{"formula": "monoclinic Cs2RbCuWSeS4", "sg": "P2_1/m", "xc": "r2SCAN+rVV10", "fractional area of the dominant set of symmetry-equivalent faces on the Wulff polyhedron [%]": 22, "flatness of the Wulff construction": 1.2, "degree of sphericity of the equilibrium crystal habit": 0.91, "formation energy at a particle size of 5 nm [eV per atom]": -0.989}
{"formula": "Cs2Li7Sb3", "sg": "R3m", "xc": "r2SCAN+rVV10", "fractional area of the dominant set of symmetry-equivalent faces on the Wulff polyhedron [%]": 78, "Wulff shape elongation": 1}
{"formula": "monoclinic KSc20Se30", "sg": "P2/m", "xc": "DFT-r2SCAN", "fractional area of the dominant set of symmetry-equivalent faces on the Wulff polyhedron [%]": 79, "flatness of the Wulff construction": 7.19, "Wulff shape elongation": 1.11, "formation energy at a particle size of 5 nm [eV per atom]": -1.867}
{"formula": "rhombohedral RbHf2ZrNbN5", "sg": "R3m", "xc": "DFT-r2SCAN", "fractional area of the dominant set of symmetry-equivalent faces on the Wulff polyhedron [%]": 60, "Wulff shape elongation": 1, "degree of sphericity of the equilibrium crystal habit": 0.66, "formation energy at a particle size of 5 nm [eV per atom]": -1.433}
{"formula": "triclinic Ba16Hf8S35", "sg": "P1", "xc": "r2SCAN+rVV10", "fractional area of the dominant set of symmetry-equivalent faces on the Wulff polyhedron [%]": 54}
{"formula": "trigonal BaSe3S4", "sg": "P3", "xc": "r2SCAN+rVV10", "fractional area of the dominant set of symmetry-equivalent faces on the Wulff polyhedron [%]": 80, "formation energy at a particle size of 5 nm [eV per atom]": -0.525}
{"formula": "orthorhombic CaNiO3", "sg": "Pnma", "xc": "r2SCAN+U", "fractional area of the dominant set of symmetry-equivalent faces on the Wulff polyhedron [%]": 55, "flatness of the Wulff construction": 1.19, "Wulff shape elongation": 2.56, "degree of sphericity of the equilibrium crystal habit": 0.81}
{"formula": "hexagonal Sc4C2SBr", "sg": "P-6m2", "xc": "DFT-r2SCAN", "fractional area of the dominant set of symmetry-equivalent faces on the Wulff polyhedron [%]": 55, "Wulff shape elongation": 1, "formation energy at a particle size of 5 nm [eV per atom]": -1.249}
{"formula": "rhombohedral RbHf4Zr2TiN8", "sg": "R-3m", "xc": "DFT-r2SCAN", "fractional area of the dominant set of symmetry-equivalent faces on the Wulff polyhedron [%]": 73, "Wulff shape elongation": 1, "degree of sphericity of the equilibrium crystal habit": 0.57}
{"formula": "trigonal Sc6InHf2As3S9", "sg": "P-3m1", "xc": "DFT-r2SCAN", "fractional area of the dominant set of symmetry-equivalent faces on the Wulff polyhedron [%]": 82, "Wulff shape elongation": 1}
{"formula": "monoclinic InTaF6", "sg": "P2/c", "xc": "DFT-r2SCAN", "fractional area of the dominant set of symmetry-equivalent faces on the Wulff polyhedron [%]": 31, "flatness of the Wulff construction": 1.01, "Wulff shape elongation": 1.13, "formation energy at a particle size of 5 nm [eV per atom]": -3.122}
{"formula": "Ca2Ni5O12", "sg": "P-1", "case": "face: (0 0 1)", "xc": "r2SCAN+U+rVV10", "fractional area of the dominant set of symmetry-equivalent faces on the Wulff polyhedron [%]": 33, "flatness of the Wulff construction": 1.52, "Wulff shape elongation": 1.22, "degree of sphericity of the equilibrium crystal habit": 0.87, "proportion of the equilibrium crystal habit covered by {001} faces [%]": 33}
{"formula": "trigonal Ti9SbS16", "sg": "P-3m1", "xc": "DFT-r2SCAN", "fractional area of the dominant set of symmetry-equivalent faces on the Wulff polyhedron [%]": 48, "Wulff shape elongation": 1}
{"formula": "PbHf6Ta2Sb4S24", "sg": "P-31m", "xc": "DFT-r2SCAN", "fractional area of the dominant set of symmetry-equivalent faces on the Wulff polyhedron [%]": 69, "flatness of the Wulff construction": 6.14, "Wulff shape elongation": 1, "formation energy at a particle size of 5 nm [eV per atom]": -1.116}
{"formula": "Cs2LiPO4", "sg": "Cmc21", "xc": "DFT-r2SCAN", "fractional area of the dominant set of symmetry-equivalent faces on the Wulff polyhedron [%]": 52}
{"formula": "orthorhombic FeNi3", "sg": "Pmmn", "xc": "DFT-r2SCAN", "remark": "44% if the elements aren't told apart", "fractional area of the dominant set of symmetry-equivalent faces on the Wulff polyhedron [%]": 30}